First-principles data

| formula | system | theory | remark | result |
|---|---|---|---|---|
| thermal atomic layer deposition of NiSi on the Ni/Si-terminated (111) surface of NiSi by sequential exposure to Ni(tmeda)Cl2 and Si2H6 | doses: 10 Pa for 2 s then 100 Pa for 10 s, with 5 s purges, tmeda: tetramethylethylenediamine | a mean-field microkinetic model on optB88-vdW//rev-vdW-DF2 (worse than guessing on published processes) | this model missed its lab check; growth from the precursor alone may be false; the model has no sink for the precursor's carbon, so any that stays limits growth; some by-products' volatility is assumed | ALD window lower temperature limit, 50–400 °C scan 175 °C |
| thermal ALD of Ir on Ir(111) from IrCl(CO)3, then O2, then NH3 | doses: 10 Pa for 2 s then 100 Pa for 10 s then 100 Pa for 10 s, with 5 s purges | a mean-field microkinetic model on optB88-vdW//rev-vdW-DF2 (worse than guessing on published processes) | this model missed its lab check; the model has no sink for the precursor's carbon, so any that stays limits growth; near this end, growth may be false, as it's under a layer whose volatility is assumed | ALD window lower temperature limit, 50–400 °C scan 150 °C |
| thermal ALD of Mo on Mo(110) from MoCl4, then SiH4 | doses: 10 Pa for 2 s then 100 Pa for 10 s, with 5 s purges | a mean-field microkinetic model on RPBE//rev-vdW-DF2 (worse than guessing on published processes) | this model missed its lab check; some by-products' volatility is assumed | ALD window lower temperature limit, 50–400 °C scan 325 °C; ALD process window, max. temperature (50–400 °C scanned) 400 °C |
| thermal ALD of RuSi on Ru/Si-terminated CsCl-type RuSi(110) from Ru(dmbd)(CO)3, then SiCl4, then H2 | doses: 10 Pa for 2 s then 100 Pa for 10 s then 100 Pa for 10 s, with 5 s purges, dmbd: 2,3-dimethylbutadiene | a mean-field microkinetic model on r2SCAN+rVV10//rev-vdW-DF2 (worse than guessing on published processes) | this model missed its lab check; growth from the precursor alone may be false; the model has no sink for the precursor's carbon, so any that stays limits growth; some by-products' volatility is assumed | ALD window lower temperature limit, 50–400 °C scan 400 °C |
| thermal-mode ALD of WSi2, step 1 WF6, step 2 SiH3N(CH3)2, on the Si-terminated tetragonal WSi2(112) growth surface | doses: 10 Pa for 2 s then 100 Pa for 10 s, with 5 s purges | a mean-field microkinetic model on rev-vdW-DF2 (worse than guessing on published processes) | this model missed its lab check; some by-products' volatility is assumed; saturation is unsure, as dense layers rebuild the surface | ALD window lower temperature limit, 50–400 °C scan 225 °C; ALD process window, max. temperature (50–400 °C scanned) 300 °C |
| thermal atomic layer deposition of ruthenium on the Ru(0001) surface with Ru(dmbd)(CO)3 followed by O3 and then H2 | doses: 10 Pa for 2 s then 100 Pa for 10 s then 100 Pa for 10 s, with 5 s purges, dmbd: 2,3-dimethylbutadiene | a mean-field microkinetic model on RPBE//rev-vdW-DF2 (worse than guessing on published processes) | this model missed its lab check; the model has no sink for the precursor's carbon, so any that stays limits growth | ALD window lower temperature limit, 50–400 °C scan 175 °C |
| thermal atomic layer deposition of CoSi2 on the silicon-terminated (111) surface of CoSi2 from Co(TMEDA)Cl2 followed by SiH2Cl2 | doses: 10 Pa for 2 s then 100 Pa for 10 s, with 5 s purges, tmeda: tetramethylethylenediamine | a mean-field microkinetic model on optB88-vdW//rev-vdW-DF2 (worse than guessing on published processes) | this model missed its lab check; growth from the precursor alone may be false; the precursor already loosens a ligand as it lands; the model has no sink for the precursor's carbon, so any that stays limits growth; some by-products' volatility is assumed; saturation is unsure, as dense layers rebuild the surface; a dose's limit may be the assumed depth at some temperatures | ALD window lower temperature limit, 50–400 °C scan 350 °C |
| thermal ALD of rhodium on (111)-oriented rhodium by sequential exposure to Rh(C2H4)2(acetylacetonate) and O2 | doses: 10 Pa for 2 s then 100 Pa for 10 s, with 5 s purges, acac: acetylacetonate | a mean-field microkinetic model on rev-vdW-DF2 (worse than guessing on published processes) | this model missed its lab check; depends on steps whose barriers are unknown; the model has no sink for the precursor's carbon, so any that stays limits growth; rests on which adsorbates are assumed to crowd each other; the precursor may go on decomposing, so the real window may end far lower; the film may be impure | ALD window lower temperature limit, 50–400 °C scan 125 °C |